Calculated properties

Q: What does r²SCAN give for Au$_{6}$PdAl (I4/mmm)?
A: The lowest zone-centre optic mode frequency (negative when imaginary) is 47.12 cm⁻¹.

Q: What does rVV10 give for titanium nitride bromide (R-3m) (-3% uniaxial strain along [11-20])?
A: The lowest zone-centre optic mode frequency (negative when imaginary) is 75.02 cm⁻¹.